DFT results

| crystal | functional | remark | adatom migration barrier for hopping in the most favourable direction [eV] |
|---|---|---|---|
| Pt_1 on Cu(111) | DFT-PBEsol | the same calculation in r2SCAN+rVV10 missed its lab check on barriers | 0.050 |